| compound | symmetry | case | method | result |
|---|---|---|---|---|
| Li2ZnBr3Cl | Cm | - | r2SCAN | calculated density 3.213 g/cm3; average nearest-neighbor distance ⟨dNN⟩ 2.372 angstrom; a 8.272 angstrom; cell length b 8.146 angstrom; cell parameter along the c axis 5.437 angstrom; conventional unit-cell parameter β 90.77 ° |
| NbPtGa | F-43m | +2% strain applied along the [001] axis | PET-OMAD-S (machine-learned potential) | elastic strain energy 2.803 meV/atom; σ_uniaxial (tensile > 0) 2.504 GPa |